Calculated properties

Calculations on monoclinic Ba2Rh2Sb (No. 15) with r2SCAN+rVV10 yield a main component V_zz of the EFG tensor at Sb of -1.97 ×10²¹ V/m², an electric field gradient asymmetry η at the antimony nucleus of 0.60, a magnitude of the Sb quadrupole coupling constant of 25.9 MHz and a maximum antimony nuclear quadrupole resonance (NQR) frequency of 7.32 MHz. Calculations on rhombohedral Na2Pb(BO3)2 (No. 148) with DFT (r2SCAN) yield a main component V_zz of the EFG tensor at B of 2.75 ×10²¹ V/m², an electric field gradient asymmetry η at the boron nucleus of 0.00, a magnitude of the B quadrupole coupling constant of 2.70 MHz, a maximum boron nuclear quadrupole resonance (NQR) frequency of 1.35 MHz, a main component V_zz of the EFG tensor at O of -8.23 ×10²¹ V/m² and an electric field gradient asymmetry η at the oxygen nucleus of 0.98. With r2SCAN+U, we obtain for monoclinic SnV3O9 (No. 9) a main component V_zz of the EFG tensor at Sn of 1.98 ×10²¹ V/m² and an electric field gradient asymmetry η at the tin nucleus of 0.71. With DFT (r2SCAN), we obtain for hexagonal Y5Sn3 (No. 193) a main component V_zz of the EFG tensor at Sn of 11.2 ×10²¹ V/m² and an electric field gradient asymmetry η at the tin nucleus of 0.03. Calculations on cubic Mg6HfO8 (No. 225) with DFT (r2SCAN) yield a main component V_zz of the EFG tensor at Mg of 0.107 ×10²¹ V/m², an electric field gradient asymmetry η at the magnesium nucleus of 0.05, a magnitude of the Mg quadrupole coupling constant of 0.513 MHz, a maximum magnesium nuclear quadrupole resonance (NQR) frequency of 0.154 MHz and a main component V_zz of the EFG tensor at Hf of 0.00 ×10²¹ V/m². Calculations on rhombohedral La3YTe6 (No. 148) with r2SCAN+rVV10 yield a main component V_zz of the EFG tensor at La of -7.83 ×10²¹ V/m², an electric field gradient asymmetry η at the lanthanum nucleus of 0.05, a magnitude of the La quadrupole coupling constant of 39.0 MHz and a maximum lanthanum nuclear quadrupole resonance (NQR) frequency of 8.35 MHz. With DFT (r2SCAN), we obtain for orthorhombic ordered MoAs0.5P0.5 (No. 44) a main component V_zz of the EFG tensor at As of -3.17 ×10²¹ V/m², an electric field gradient asymmetry η at the arsenic nucleus of 0.39, a magnitude of the As quadrupole coupling constant of 23.8 MHz, a maximum arsenic nuclear quadrupole resonance (NQR) frequency of 12.2 MHz, a main component V_zz of the EFG tensor at P of 0.95 ×10²¹ V/m² and an electric field gradient asymmetry η at the phosphorus nucleus of 0.69. Calculations on NbMoS4 (Cmm2) with r2SCAN+rVV10 yield a main component V_zz of the EFG tensor at Nb of -6.50 ×10²¹ V/m², an electric field gradient asymmetry η at the niobium nucleus of 0.13, a magnitude of the Nb quadrupole coupling constant of 50.3 MHz, a maximum niobium nuclear quadrupole resonance (NQR) frequency of 8.36 MHz, a main component V_zz of the EFG tensor at Mo of -6.74 ×10²¹ V/m² and an electric field gradient asymmetry η at the molybdenum nucleus of 0.04. With DFT (r2SCAN), we obtain for Ti10CuSn6 (P-31m) a main component V_zz of the EFG tensor at Cu of 1.37 ×10²¹ V/m², an electric field gradient asymmetry η at the copper nucleus of 0.80, a magnitude of the Cu quadrupole coupling constant of 7.27 MHz, a maximum copper nuclear quadrupole resonance (NQR) frequency of 4.01 MHz, a main component V_zz of the EFG tensor at Sn of 11.5 ×10²¹ V/m² and an electric field gradient asymmetry η at the tin nucleus of 0.71. Calculations on CdInCrS4 (Imma) with DFT (r2SCAN) yield a main component V_zz of the EFG tensor at Cr of -0.97 ×10²¹ V/m², an electric field gradient asymmetry η at the chromium nucleus of 0.77, a magnitude of the Cr quadrupole coupling constant of 3.52 MHz and a maximum chromium nuclear quadrupole resonance (NQR) frequency of 1.92 MHz. With DFT (r2SCAN), we obtain for cubic ordered Ba0.5Sr0.5Pd2 (No. 216) a main component V_zz of the EFG tensor at Ba of 0.00 ×10²¹ V/m², a main component V_zz of the EFG tensor at Sr of 0.00 ×10²¹ V/m², a main component V_zz of the EFG tensor at Pd of -13.7 ×10²¹ V/m², an electric field gradient asymmetry η at the palladium nucleus of 0.00, a magnitude of the Pd quadrupole coupling constant of 219 MHz and a maximum palladium nuclear quadrupole resonance (NQR) frequency of 65.8 MHz. Calculations on monoclinic Y3Pd3Ga (No. 12) with DFT (r2SCAN) yield a main component V_zz of the EFG tensor at Ga of -1.49 ×10²¹ V/m², an electric field gradient asymmetry η at the gallium nucleus of 0.80, a magnitude of the Ga quadrupole coupling constant of 6.15 MHz and a maximum gallium nuclear quadrupole resonance (NQR) frequency of 3.39 MHz.